[DFT (r2SCAN)] Li3Ag2NpS6 in C2/m: mean Bader basin volume (Li) = 3.7 Å³, mean Bader basin volume (Ag) = 17.4 Å³, mean Bader basin volume (Np) = 17.1 Å³, mean Bader basin volume (S) = 26.6 Å³
[DFT (r2SCAN)] ScAgInSn in Pmmm: mean Bader basin volume (Sc) = 12.4 Å³, mean Bader basin volume (Ag) = 22.0 Å³, mean Bader basin volume (In) = 23.3 Å³, mean Bader basin volume (Sn) = 27.0 Å³
[r²SCAN+rVV10] C8H2Cu2N12O in C2/c: mean Bader basin volume (Cu) = 9.3 Å³, mean Bader basin volume (C) = 7.1 Å³, mean Bader basin volume (O) = 15.7 Å³, mean Bader basin volume (N) = 18.1 Å³, mean Bader basin volume (H) = 2.1 Å³
[r²SCAN+rVV10] Sb3SeCl7 in Cm: mean Bader basin volume (Sb) = 22.0 Å³, mean Bader basin volume (Se) = 31.6 Å³, mean Bader basin volume (Cl) = 32.9 Å³